PBE gives Bi3AsAl4O12 in #160 a mean atomic volume of 11.6 A^3/atom. PBEsol predicts that Ca2Si2As2PBr3 in #8 has a mean atomic volume of 26.1 A^3/atom. MACE-MPA-0 (machine-learned potential) gives the calcium titanium niobium oxide Ca2TiNbO6 in #123 a mean atomic volume of 12.5 A^3/atom. PBEsol predicts that Pt4S3Se3Te2 in Pm has a mean atomic volume of 20.5 A^3/atom.